Computed values

BrCdClFK in Pm, no. 6 by HSEsol (remark: doubtful: it includes the strain energy of another functional's geometry) -> energy of mixing from KCdFCl2 and KCdFBr2 in the P21/m structure 2.199 meV/atom
BrCd2Cl3F2K2 in Pm, no. 6 by HSE06 -> energy of mixing from KCdFCl2 and KCdFBr2 in the P21/m structure 2.937 meV/atom